Computed values

crystal, symmetry, case, theory, remark, result
the reaction Ru(CH3NC(CH3)NCH2)* → Ru* + CH3NC(CH3)NCH2* on Ru(0001), -, -, rev-vdW-DF2, -, Ru-N distance in the transition state (breaking bond) 2.44 Å; magnitude of the transition state's imaginary frequency (rigid slab) 79 cm-1; net Bader charge on the adsorbate in the transition state -0.57 e; zero-point correction to the forward barrier 0.02 eV
gas-phase dissociative ionization e⁻ + Mo(acac) → Mo + acac⁺ (rearranged) + 2 e⁻, -, acac: acetylacetonato, ωB97M-V//ωB97X-D3(BJ), not checked against measurements; a ground state's spin is unsure, thermochemical threshold energy at 0 K 11.42 eV
gaseous W(NH2NH)Cl4, -, -, ωB97M-V//ωB97X-D3(BJ), -, ground-state spin multiplicity 2
single K interstitial in borosilicate glass containing four B per 15 Si atoms, -, "charge +1, mean over cells' lowest sites", r2SCAN, the glass is a bond-switching model, Bader charge of K 0.92 e; net spin moment 0 μB
clean Si(001)-(2×1) with rebonded SB steps, -, "reaction Si3H8(g) → SiH(SiH3)2* + H* (dissociative adsorption) at the two atoms of the upper terrace's last dimer (bare Si and bare Si), 4.73 nm² cell", r²SCAN+rVV10, "the steps were kept buckled, though a level form with spins is lower in some methods", Si-Si distance at the transition state (a bond that the reaction forms) 2.94 Å; H-Si distance at the transition state (a bond that the reaction forms) 1.62 Å; Si-H distance at the transition state (a bond that the reaction breaks) 1.70 Å; lower bound on the transition state's imaginary frequency 90 cm-1
α-Al2O3, R-3c, "interstitial cobalt, net spin 0 μB at charge -1 and 1 μB at charge -2", HSE06, "a lower electronic state was found; the carrier changes its orbital on the way; one vibration describes it poorly; from an extrapolated curve; such barriers missed their lab check, and real ones can be far lower", classical capture barrier from the configuration-coordinate curves (electron capture at charge -1) 1.01 eV; Marcus capture barrier (electron capture at charge -1) 0.61 eV; Marcus capture barrier (hole capture at charge -2) 1.85 eV
cubic Sc2O3, Ia-3, "B on Sc's site, on the 24d site with 6 O neighbours at a mean 2.12 Å, in the growth that favours it most, with chemical potentials relative to the elements of -0.15 eV for B and -3.1 eV for Sc", r²SCAN with HSE06 band edges, not checked against measurements, formation energy with Fermi level at valence band top (charge +4) -0.74 eV; formation energy with Fermi level at valence band top (charge +3) -0.21 eV; formation energy with Fermi level at valence band top (charge +2) 0.44 eV; formation energy with Fermi level at valence band top (charge 0) 2.25 eV; formation energy with Fermi level at valence band top (charge -1) 7.66 eV; formation energy with Fermi level at valence band top (charge -2) 12.23 eV
gaseous Ga(acac)3, -, name: tris(acetylacetonato)gallium, r²SCAN-D4//ωB97X-D3(BJ), not checked against measurements, vertical ionization energy 7.45 eV; adiabatic ionization energy 7.45 eV; adiabatic electron affinity 0.29 eV; anion vertical detachment energy 0.70 eV
amorphous Ga2O3 (a-Ga2O3), -, "Ga atom (with a share of the trapped electrons; neighbours O at 1.87 and 1.94 Å; nearest metal Ga at 2.49 Å; 3.2 Å from the defect) at interstitial H (charge -1; as a hydroxyl; nearest metals Ga at 2.4 Å, Ga at 2.4 Å, Ga at 2.8 Å, Ga at 3.2 Å and Ga at 3.4 Å)", r2SCAN, "not checked against measurements; a learned potential made the glass; metals trap two of the electrons, and in HSE06 such forms are almost never as stable as charge +1; includes a lasting rearrangement of the glass; without the cell's charged background, about 0.2 eV higher per unit of positive charge; with the core hole its sign may differ", initial-state Ga 1s binding-energy shift (relative to its element's mean in the defect-free film) 0.44 eV; initial-state Ga 1s binding-energy shift (relative to the same atom without the defect) -0.21 eV
hydroxylated m-ZrO2(-111) at a bridging OH coverage of 4.5 nm⁻², -, "Zr atom (in C7H12NOZr; bonded to O, N and 5 C, and to 2 O of the surface) of the adsorbed product of the step O-Zr(C5H5)(NMe2)2* + H2O → O-Zr(C5H5)(NMe2)(OH)* + HNMe2 (earlier: ZrCp(NMe2)3 binds at O-H and loses NMe2 as HNMe2), coverage 0.75 per nm²", r²SCAN ΔSCF on r²SCAN+rVV10 geometries, "its lab check passed, but had no case like this; the product may have lower forms; less sure for a transition metal in a compound", core-level Zr 3d5/2 binding-energy shift (relative to the substrate's own line) -0.24 eV; initial-state part of the Zr 3d5/2 shift (relative to the substrate's own line) -0.20 eV; final-state (screening) part of the Zr 3d5/2 shift (relative to the substrate's own line) -0.04 eV
gas-phase reaction SiHCl3 + HF → SiHFCl2 + HCl, -, -, r²SCAN-D4//PBE0-D3(BJ), not checked against measurements; the barrier from the reactants' complex may be much higher, "activation enthalpy at 298 K (one step, from separated reactants) 92.0 kJ/mol"
"monoclinic Hf0.5Zr0.5O2 of space group P21/c doped with La (12.5% of cation sites) and Ge (6.25% of cation sites), compensated by vacancies on 3.12% of O sites", -, "stress-free, one quasi-random Hf13Zr13La4Ge2O62 cell", r²SCAN+rVV10, -, effective coordination number of Ge 5.3; mean bond length of Ge 1.903 Å; effective coordination number of O 3.1; mean bond length of O 2.117 Å
bare C54-TiSi2(001), -, "Cl atom (bonded to Ti of the surface; one of 2 alike) of reacted Cl2 (split into 2 × Cl (on Ti)), coverage 0.64 per nm²", RPBE ΔSCF on r²SCAN+rVV10 geometries, "not checked against measurements; the thin slab distorts; the surface is metastable, as it has a lower form; other products may be lower", "core-level Cl 2p3/2 binding-energy shift (relative to Cl bonded to Cl in gaseous Cl2, after adding the adsorbate-free surface's work function) -6.10 eV"
β-N4Si3, -, "sulfur substituting for nitrogen, charge +1, C3h symmetry", HSE06 at r²SCAN's lattice, -, mean distance from S to 3 Si neighbours (for the defect's S) 2.097 Å
isolated neutral Fe–Rh atom pair, -, "lowest electronic state found, relative to the separate atoms", scalar-relativistic Hartree-Fock, not checked against measurements, interaction energy (0.6 Å apart) 1010.3 eV; interaction energy (0.7 Å apart) 546.3 eV; interaction energy (0.8 Å apart) 310.5 eV; interaction energy (0.9 Å apart) 184.7 eV; interaction energy (1 Å apart) 113.3 eV; interaction energy (1.1 Å apart) 70.83 eV
"amorphous multicomponent oxide with In, Ga and Zn cations in a mole ratio of 1:3:2", -, "Zn atom (neighbours O at 1.93, 2.03, 2.03 and 2.05 Å; nearest metal Ga at 2.73 Å; 4.69 Å from the defect) at an O vacancy (charge +1; the missing O was bonded to 1 In, 1 Ga and 2 Zn; nearest metals Ga at 1.6 Å, Zn at 1.8 Å, In at 2.6 Å, Zn at 2.8 Å and Ga at 3.4 Å)", LAK on r²SCAN geometries, a learned potential made the glass; this form is never the stable one in HSE06, net s spin on the atom (in its PAW sphere) 0.002 electrons; net p spin on the atom (in its PAW sphere) 0.003 electrons; net d spin on the atom (in its PAW sphere) 0.003 electrons
gaseous Nb(NMe2)4⁻, -, "singlet, anion of: tetrakis(dimethylamido)niobium", ωB97X-D3(BJ), a ground state's spin is unsure; the ion is at best metastable, Hirshfeld charge on the Nb atom 0.55 e; Hirshfeld charge on each dimethylamido ligand -0.39 e
underdense amorphous InGaZnO4 of density 5.24 g/cm³, -, "O atom (neighbours Ga at 1.83 Å (which has 4 O), Ga at 1.87 Å (3 O), In at 2.34 Å (5 O); 2.72 Å from the defect) at an O vacancy (charge +1; the missing O was bonded to 2 Ga and 1 Zn; nearest metals Ga at 1.8 Å, Zn at 2.1 Å, Ga at 2.7 Å, Zn at 3.1 Å and Zn at 3.6 Å)", HSE06 on r²SCAN geometries, a learned potential made the glass; this form is never the stable one in HSE06, net s spin on the atom (in its PAW sphere) 0.008 electrons; net p spin on the atom (in its PAW sphere) 0.042 electrons
"bare NiSi(010), in the setting Pnma, whose b is the shortest axis", -, "Si atom (in Cl2HSi; bonded to H and 2 Cl, and to Si of the surface) of reacted SiHCl3 (split into Cl2HSi (on Ni and Si) and Cl (on Si)), coverage 0.89 per nm²", RPBE ΔSCF on r²SCAN+rVV10 geometries, "not checked against measurements; the thin slab distorts; the surface is metastable, as it has a lower form; other products may be lower", "core-level Si 2p3/2 binding-energy shift (relative to Si bonded to H and 3 Cl in gaseous SiHCl3, after adding the adsorbate-free surface's work function) -3.44 eV"
amorphous In-Ga-O with In:Ga = 1:2, -, "Ga atom (with a share of the trapped electrons; neighbours O at 1.86, 1.87 and 1.90 Å; nearest metal Ga at 2.42 Å; 2.09 Å from the defect) at an O vacancy (charge 0; the missing O was bonded to 4 Ga; nearest metals Ga at 1.8 Å, Ga at 2.1 Å, Ga at 2.3 Å, Ga at 2.3 Å and Ga at 3.2 Å)", r2SCAN, a learned potential made the glass, gain of s electrons in the atom's sphere (relative to the same atom without the defect) 0.06
"freestanding HfO2 membrane with (111) faces and 5 cation layers, derived from the monoclinic P21/c polymorph", -, with 4 × (O added as a peroxide) on each face per 49 Å² cell, PBEsol on r²SCAN+rVV10 geometries, not checked against measurements, "surface energy (mean of both faces, relative to the crystal and free O2 at 0 K) 1.9 J/m2; energy relative to the bulk monoclinic (P21/c) phase and free O2 at 0 K 577.5 meV per cation; energy change from the bare film (per O added as a peroxide, taking up O2, negative if favorable) 0.381 eV; magnitude of the difference between its faces' vacuum levels 0.01 eV"
alpha-quartz O2Si, -, "carbon-potassium pair (C_Si–K_i), charge 0, C1 symmetry, local vibrational mode: the 3rd highest of 3, in a phonon gap", HSE06 at r²SCAN's lattice, "its lab check passed, but had no case like this; may lie within the host's longitudinal optical band", harmonic wavenumber 896 cm-1
zb-AlN:B with B on 16.7% of cation sites, -, "stress-free, one quasi-random Al40B8N48 cell", PBEsol, not checked against measurements, energy relative to the wurtzite phase 22.3 meV per formula unit
amorphous In-Ga-Zn oxide (In:Ga:Zn = 5:1:6), -, "In atom (bonded to 6 O; 3.83 Å from the defect) at interstitial H (charge -1; as H on metal; nearest metals Zn at 1.7 Å, Zn at 1.8 Å, Zn at 2.7 Å, Zn at 3.1 Å and Zn at 3.2 Å)", LAK on r²SCAN geometries, "such values missed their lab check, which had only other elements; a learned potential made the glass; usually not the lowest form at this charge", quadrupole coupling C_Q of ¹¹⁵In 195 MHz
isolated neutral S–I atom pair, -, "lowest electronic state found, relative to the separate atoms", scalar-relativistic LDA, not checked against measurements, interaction energy (0.6 Å apart) 908.6 eV; interaction energy (0.7 Å apart) 546.1 eV; interaction energy (0.8 Å apart) 340.9 eV; interaction energy (0.9 Å apart) 223.4 eV; interaction energy (1 Å apart) 150.4 eV; interaction energy (1.1 Å apart) 102.1 eV
gaseous CF3C≡CF, -, name: tetrafluoropropyne, ωB97M-V without VV10//ωB97X-D3(BJ), -, dipole moment 1.79 D; mean static electronic polarizability 5.77 Å³
monoclinic HfO2 (P21/c) alloyed with Zr at 25% of the metal sites, -, "stress-free, one quasi-random Hf24Zr8O64 cell", LDA, not checked against measurements, mean optical permittivity 5.06
zinc-blende GaAs, F-43m, "N on As's site next to interstitial H, charge +1, C3v symmetry", r2SCAN, -, "bond length H-N (at the defect, 64-site cell, one k-point) 1.026 Å; net spin moment 0 μB"
gas-phase dissociation SiF3(dmp) → SiF3 + dmp, -, dmp: 3-dimethylaminopropyl, B2GP-PLYP-D3(BJ)//ωB97X-D3(BJ), not checked against measurements, bond dissociation energy at 0 K 4.31 eV
the aqueous half-reaction [Cu(NH3)4(H2O)2]²⁺ + e⁻ ⇌ [Cu(NH3)4]⁺ + 2 H2O, -, -, LC-ωPBE-D3(BJ)/SMD//B3LYP-D4 with no outer waters and a literature proton hydration energy, the same calculation in ωB97M-V/SMD missed its lab check; the method's mean absolute error on like measurements is 0.44 V, standard reduction potential vs SHE 0.14 V
B1 MgO, -, "germanium substituting for magnesium, in the growth that favours it most, with chemical potentials relative to the elements of 0 eV for Ge and -2.91 eV for Mg", r²SCAN with HSE06 band edges, not checked against measurements, formation energy with Fermi level at valence band top (charge +2) -5.01 eV; formation energy with Fermi level at valence band top (charge +1) -0.66 eV; formation energy with Fermi level at valence band top (charge 0) 3.02 eV; formation energy with Fermi level in mid gap 1.53 eV
perovskite SrHfO3 with 1 Al for Hf and 1 F for O in 8 formula units, -, "lowest arrangement found, stress-free, space group P1, pseudocubic axes a ≤ b ≤ c, single domain at 0 K and fixed strain", r²SCAN+rVV10 with PBEsol's Born charges and ε∞, this method missed its lab check, lowest principal static permittivity 22.9; middle principal static permittivity 24.8; highest principal static permittivity 36.4